Calculated properties

crystal	symmetry	case	method	remark	result
Ru	P63/mmc	tungsten impurity atom on the (0001) facet, unreconstructed, with the A step (close-packed, with a square microfacet), on the vicinal (01-19) surface with terraces 10.5 Å wide on average, between A and B steps in turn, one W per 8.1 Å of step, with W in place of a top-layer Ru atom in the terrace's middle	DFT (PBEsol)	converged only to about 0.04 eV	WF shift vs. the pristine surface 0.00 eV
amorphous Ga-Zn mixed oxide with a molar Ga-to-Zn ratio of 1:2	-	O atom (bonded to 2 Ga and 1 Zn; 3.54 Å from the defect) at interstitial H (charge -1; as a hydroxyl; nearest metals Zn at 2.5 Å, Zn at 2.6 Å, Ga at 2.7 Å, Zn at 2.7 Å and Ga at 2.7 Å)	DFT (r2SCAN)	such values missed their lab check; a learned potential made the glass; metals trap two of the electrons, and in HSE06 such forms are almost never as stable as charge +1; includes a lasting rearrangement of the glass	oxygen-17 quadrupolar coupling C_Q 4.84 MHz; η (EFG) 0.52
Cl-passivated Ge(111)	-	reaction GeCl2(g) + Cl* → GeCl3* (insertion in a surface bond) at a surface Ge atom, 1.25 nm² cell	transition-state theory on HSE06-D3(BJ)//r2SCAN+rVV10	not checked against measurements	lg(r/s⁻¹) per free surface site, gas → TS, 1 Torr, 300 °C -5.1; lg(r/s⁻¹) per free surface site, gas → TS, 1 Torr, 400 °C -4.2; lg(r/s⁻¹) per free surface site, gas → TS, 1 Torr, 500 °C -3.6; log10 of the rate coefficient in s⁻¹ for crossing the barrier out of the adsorbed state at 300 °C 2.7; log10 of the rate coefficient in s⁻¹ for crossing the barrier out of the adsorbed state at 400 °C 4.0; log10 of the rate coefficient in s⁻¹ for crossing the barrier out of the adsorbed state at 500 °C 4.9
α-Al2O3(0001) hydroxylated to 15.3 bridging OH/nm²	-	reaction O-H* + Zr(MeCp)2Me(OMe) → O-Zr(MeCp)2(OMe)* + CH4 (first ligand exchange), 1.37 nm² cell	r2SCAN+rVV10	-	top of the slab's occupied states referenced to vacuum before the step -5.57 eV; E_LUMO of the slab vs. vacuum (before the step) -0.60 eV; energy of the slab's highest occupied state with respect to vacuum after reaction and desorption of any gaseous byproduct -4.93 eV; lowest unoccupied energy level of the product slab with respect to vacuum, without any gaseous by-product -1.67 eV
Rh	Fm-3m, cubic	substitutional-interstitial Cl-O pair (Cl on the Rh site), 108-site supercell, pair distance 3.10 Å, no shared host neighbors, O coordinated to 4 Rh	DFT (r2SCAN)	-	shortest oxygen-rhodium distance 1.91 angstrom
ZB AsGa	-	selenium-vacancy pair (Se(As)–V(Ga)), charge -1, spin 1/2, about Cs symmetry, nucleus: As with 4 Ga at 2.45 to 2.47 Å, 4.16 Å from the atom with the most spin, mean of 2 alike	PBEsol on HSE06 geometries	probably depends on the cell's size	N↑ − N↓ in the atom's Voronoi cell 0.021 electrons
hafnium carbide (HfC)	Fm-3m	in tension along [111], other stresses relaxed	DFT (r2SCAN)	past the first instability in r2SCAN	interatomic distance of the most elongated Hf-C neighbor pair at 32.5% strain in tension 2.542 angstrom; interatomic distance of the most elongated Hf-C neighbor pair at 35% strain in tension 2.561 angstrom; interatomic distance of the most elongated Hf-C neighbor pair at 37.5% strain in tension 2.580 angstrom; interatomic distance of the most elongated Hf-C neighbor pair at 40% strain in tension 2.598 angstrom
solid Pd(C12H28NP2Te2)2 (C12H28NP2Te2 has SMILES CC(C)P(=[Te])(N=P([Te-])(C(C)C)C(C)C)C(C)C)	-	molecular crystal, space group P-1, 1 formula unit per primitive cell	rev-vdW-DF2	this method missed its lab check on differences between like compounds; probably too high, as the crystal has no thermal expansion or disorder; a very soft mode may overstate the entropy and pressure	sublimation entropy ΔS_sub at 298 K and 1 bar 291 J/(mol K)
V_O + Cl near the interface of a-HfO2 on a-SiO2	-	2.7 Å into the amorphous HfO2 from interface 1	hybrid DFT (HSE06)	one site in one model; this method missed its lab check	A_iso(17O) of the atom with the highest spin population, q = +2 -51.9 MHz
amorphous In-Zn mixed oxide with a molar In-to-Zn ratio of 1:5	-	Zn atom (bonded to 4 O; 3.04 Å from the defect) at an O vacancy with one H 3.5 Å away (charge -1; as H on metal; the missing O was bonded to 1 In and 3 Zn; the metals nearest to the vacant site are In at 1.6 Å, Zn at 1.9 Å, Zn at 2.6 Å, Zn at 2.6 Å and Zn at 3.0 Å)	DFT (r2SCAN)	such values missed their lab check; a learned potential made the glass; metals trap two of the electrons, and in HSE06 such forms are almost never as stable as charge +1; includes a lasting rearrangement of the glass	zinc-67 quadrupolar coupling C_Q 25.6 MHz; η (EFG) 0.78
an O vacancy near the interface of Al2O3 on In-terminated InP(001)	-	0.1 Å into the amorphous Al2O3 from interface 1, the upper cation-terminated (001) face of InP against Al2O3, at a site bonded to 1 Al + 2 In	DFT (r2SCAN)	one site in one model; includes a wider rearrangement of the stack; a charge may be bound only by the small cell; the same calculation in HSE06 missed its lab check	effective correlation energy U for defect charge q = -1 0.30 eV
hydroxylated wurtzite ZnO(0001), with 5.6 bridging OH per nm²	-	C atom (in C3H9O3Sn; bonded to 3 H and O; one of 3 alike) of the adsorbed product of the step O-H* + Sn(OMe)4 → O-Sn(OMe)3* + MeOH, coverage 0.92 per nm²	HSE06 ΔSCF on r2SCAN+rVV10 geometries	its lab check passed, but had no case like this; the slab has an unscreened polarization field; the slab's own field lowers the top's lines by roughly 0.2 eV against the substrate's; the product may have lower forms	C 1s BE (vs. E_vac of the adsorbate-free surface, one-point calibration to experiment) 289.56 eV
TiO2-terminated tetragonal SrTiO3 (001), originally clean, after adsorbing 14.9 HF per square nanometre	-	1.21 nm² cell	r2SCAN+rVV10	a rebuilt layer, which a real surface needn't reach	mean QTAIM (Bader) atomic charge in the starting surface, surface O subsequently bonded to 1 added H -1.25 e; mean net atomic charge (Bader) after modification, surface O with 1 added H neighbours -1.27 e; mean length of the intact back bonds to Sr, Ti before the modification (surface O bonded to 1 H of the added atoms) 2.309 Å; mean length of the intact back bonds to Sr, Ti after the modification (surface O bonded to 1 H of the added atoms) 2.539 Å
β-Si3N4(0001) with 6.0 × 10^14 cm⁻² NH2 and 6.0 × 10^14 cm⁻² NH	-	etch step (*N)2(*NH)Si(NH2) + HI(g) → (*N)2(*NH)SiI + NH3(g) (HI replacing NH2), 1.50 nm² cell	ωB97M-V//r2SCAN+rVV10	r2SCAN+rVV10 missed its lab check on barriers; a higher saddle may lie on the way; the saddle covers only a later part of the step; the saddle may be that of another motion	energy barrier from the adsorbed state 1.90 eV
bare (110)-oriented molybdenum surface	-	ordered monolayer of the carboxylic acid C12H25NO2 (R-COOH → RCOO* + ½ H2, R = 11-aminoundecyl), 4.77 molecules per nm², 1 per cell	rev-vdW-DF2	this kind of calculation missed its lab check; such changes were mostly too negative; a carboxylate has bent over, and binds through its carbon too	ΔΦ -1.68 eV
amorphous Si2N2O with 1.7 NH2, 3.4 OH and 3.4 NH per nm²	-	etch step (*N)(*O)2Si(NH2) + HF(g) → (*N)(*O)SiF(NH2) + *OH (HF breaking the Si-O back bond, with a neighbouring group of the surface as the proton's relay), at the Si that starts bonded to O at 1.63, O at 1.64, N at 1.71 and N at 1.72 Å, whose 1.63 Å bond breaks, 1.18 nm² cell	transition-state theory on rev-vdW-DF2//r2SCAN+rVV10	r2SCAN+rVV10 missed its lab check on barriers; its edge-sharing tetrahedra may be unusually reactive; one patch of a glass that a learned potential made; one site of one small amorphous model; the surface is metastable, as it has a lower form	common logarithm of the rate in s⁻¹ per empty site for crossing the barrier from the gas at 1 Torr and 250 °C -5.5; common logarithm of the rate in s⁻¹ per empty site for crossing the barrier from the gas at 1 Torr and 600 °C -2.4; common logarithm of the rate coefficient in s⁻¹ for crossing the barrier from the adsorbed state at 25 °C -15.4; common logarithm of the rate coefficient in s⁻¹ for crossing the barrier from the adsorbed state at 250 °C -3.1; common logarithm of the rate coefficient in s⁻¹ for crossing the barrier from the adsorbed state at 600 °C 3.5
amorphous multicomponent oxide with In, Ga and Zn cations in a mole ratio of 1:2:1	-	O atom (neighbours Ga at 1.81 Å (which has 5 O), Zn at 1.93 Å (4 O), In at 2.15 Å (5 O); 2.72 Å from the defect) at an O vacancy holding two H (charge 0; as two H on metals; the missing O was bonded to 2 In, 1 Ga and 1 Zn; nearest metals Zn at 2.1 Å, In at 2.2 Å, Ga at 2.3 Å, In at 2.4 Å and In at 3.3 Å)	HSE06 ΔSCF on r2SCAN geometries	not checked against measurements; a learned potential made the glass	core-electron binding energy shift ΔCEBE of O 1s from the O mean in the defect-free film -0.61 eV
monoclinic HfO2	P21/c	yttrium-hydrogen pair (Y(Hf)–H(i)), in its lowest form at each charge	hybrid DFT (HSE06)	the pair may not be bound; not checked against measurements	transition level (2-/0) above E_v 4.30 eV; linear pressure coefficient of ε(0/-2) − E_VBM 9 meV/GPa; pressure coefficient of E_C − ε(0/-2) -8 meV/GPa
SiO2 on InGaZnO4 (both amorphous, model 2)	-	In atom (bonded to 4 O at 2.10 to 2.12 Å and 1 N at 2.13 Å; bonded to the added N; 0.1 Å into the amorphous InGaZnO4 from the interface) at an O vacancy with added N (charge -1; 1.7 Å into the amorphous SiO2 from the interface) in a stack	HSE06 ΔSCF	atoms' shifts narrowly missed their lab check; one small model of the interface	In 3d BE shift vs. the same atom without the defect -0.41 eV
indium vacancy with 2 incorporated hydrogen atoms near the interface of amorphous HfO2 on amorphous In2O3	-	3.0 Å into the amorphous In2O3 from interface 1	hybrid DFT (HSE06)	one site in one model	total spin moment in charge state +1 0.00 Bohr magnetons
silver at the coincidence-lattice interface of rhodium (111) with the titanium-terminated (111) face of TiN	-	one solute atom per 1.00 nm², matched at 16:13 surface cells, rotated by 13.9°, TiN strained by -0.4% and -0.4%	RPBE	the same calculation in r2SCAN missed its lab check; an idealized interface, with no sites tried inside the TiN; the conductor would break within itself first	Rice-Wang ΔW_sep per solute, solute retained on the cleaved TiN surface (< 0 embrittling) -1.24 eV
free-standing TiO2 in the rutile structure (P42/mnm, (110) slab, thickness = 6 cation layers)	-	2×1 cell, bare, doped with 2 Nd for Ti and 1 O vacancy per 38 Å² cell, dopants in the middle layers	PBEsol on r2SCAN+rVV10 geometries	not checked against measurements	solution energy (taking up hexagonal Nd2O3 and giving off rutile TiO2) 0.470 eV per Nd; doping-induced change in vacuum-level offset (absolute value) 0.45 eV
Si(100)-(2×1), with one OH and one H on each dimer, and every OH on the same side of the row	-	reaction O-H* + O-SiH3* → (O)2SiH2* + H2 (later ligand exchange; following O-H* + SiH3(NiPr2) → O-SiH3* + HNiPr2; the grafted Si is bonded to one O of the surface), 1.18 nm² cell	r2SCAN+rVV10	not checked against measurements; may be largely strain	reaction energy to the separated products -0.60 eV; E_adsorbed products − E_reactants, before desorption -0.64 eV; energy cost of releasing the product molecule from the surface into the gas phase 0.04 eV
ordered Ga0.5Al0.5Sb	P-4m2	copper interstitial defect, an ordered alloy	r2SCAN+rVV10	-	net atomic charge of Cu from Bader analysis, defect charge state +1 -0.07 e
bare TiN(100)	-	ordered monolayer of the alcohol C4H10O (R-OH → RO* + ½ H2, R = butyl)	rev-vdW-DF2	this kind of calculation missed its lab check	SAM packing density with the lowest energy per adsorbate (3.2 vs 3.74 vs 4.48) 3.20 molecules/nm²
α-cristobalite SiO2(101) surface with 4.9 single silanol groups per nm²	-	band of the O-H stretch of weakly hydrogen-bonded OH bonded to Si (one mode per cell) at the reacting site before the step Ta-O-H* + HfCl4 → Ta-O-HfCl3* + HCl (earlier: TaCl5 binds at O-H and loses Cl as HCl, then H2O replaces the grafted group's Cl with OH, releasing HCl (four times)), 1.6 nm² cell	rev-vdW-DF2	not checked against measurements	IR intensity per cell with the field normal to the surface 16 km/mol
a Si dangling bond (backed by two Si and one Ge) near the interface of SiO2 on Si0.75Ge0.25(110) strained to Si	-	0.8 Å into the Si0.75Ge0.25 from interface 2, total charge 0, reaction: Si• + HF → Si-F + H	r2SCAN+rVV10 + transition-state theory with a kT/h prefactor	one path at one site in one model; the released atom ends up bonded, not free; not checked against measurements	log₁₀ of the forward reaction rate (s⁻¹) including zero-point energy at 125 °C -1.1; log₁₀ of the forward reaction rate (s⁻¹) including zero-point energy at 400 °C 4.8; log10 k_r (s⁻¹, ZPE-corrected, T = 125 °C) -2.3; log10 k_r (s⁻¹, ZPE-corrected, T = 400 °C) 4.1
Hf(OH)3-NH2 + HF/H3O⁺ reaction (aq, Hf–N cleavage, cluster model of oxidized Hf nitride surface)	-	3 further explicit waters, etchant at 1 mol/L, its parts already together, a path on which the metal first binds the new group	r2SCAN-D4/SMD//B3LYP-D4	this method missed its lab check; includes the metal's uptake of water; the metal may hold too few waters	G(reactant complex) − G(separated reactants) at 25 °C -165.1 kJ mol⁻¹; G(TS1) − G(separated reactants) for Hf–F formation at 25 °C -126.3 kJ mol⁻¹; ΔG(separated reactants → intermediate) at 25 °C, with the bond still intact and a new ligand other than water on the metal -192.7 kJ mol⁻¹; G(TS2) − G(separated reactants) for the Hf–N bond-breaking step at 25 °C -152.3 kJ mol⁻¹; Gibbs energy ΔG of the post-reactive complex relative to the reactants at infinite separation (25 °C) -206.3 kJ mol⁻¹
RhCl(CO)2 adsorbed on Si-terminated MnP-type RhSi(011) (axes b < a < c) precovered with 3.8 N(CH3)2 per nm²	-	1.58 nm² cell	r2SCAN+rVV10//rev-vdW-DF2	the same calculation in rev-vdW-DF2 missed its lab check on clean surfaces	adsorption energy ΔE_ads (exothermic negative) -3.73 eV
initially bare Cu(111), then modified (added F: 6.1 per nm²)	-	recoil ejection of CuF from the surface, kick along the outward normal to the group CuF as a whole with ligands that it shared with its neighbours, which has 9 Cu-Cu and 2 F-Cu bonds to the surface and whose Cu lies 1.44 Å below the highest atom, 0.66 nm² cell at 0 K, one trajectory after a recoil of 5.356 eV	r2SCAN molecular dynamics	may be off, as the trajectory didn't conserve energy well	Δr_max of the slab atoms as the ejected CuF comes clear 2.01 angstrom
W	Im-3m	ordered alloy with Ru on 1 of 16 W sites, neutral W15Ru cell of symmetry Pm-3m, in tension along [100], other stresses relaxed	DFT (r2SCAN)	-	bond length d of the most stretched W–W pair at a tensile strain of 0% 3.168 angstrom; bond length d of the most stretched W–W pair at a tensile strain of 1% 3.200 angstrom; bond length d of the most stretched W–W pair at a tensile strain of 2.5% 3.250 angstrom; bond length d of the most stretched W–W pair at a tensile strain of 5% 3.333 angstrom; bond length d of the most stretched W–W pair at a tensile strain of 7.5% 3.419 angstrom; bond length d of the most stretched W–W pair at a tensile strain of 10% 3.508 angstrom
rutile SnO2	P42/mnm	N on O's site next to N on O's site, charge -1, spin 1/2, about Cs symmetry, nucleus: Sn with 6 O at 2.04 to 2.07 Å, 4.7 Å from the atom with the most spin	hybrid DFT (HSE06)	the isotropic part lacks core polarization	smallest-magnitude principal value of the ¹¹⁹Sn hyperfine tensor 22.0 MHz; intermediate-magnitude principal component of the tin-119 hyperfine interaction 22.1 MHz; tin-119 hyperfine tensor eigenvalue with the largest absolute value 23.9 MHz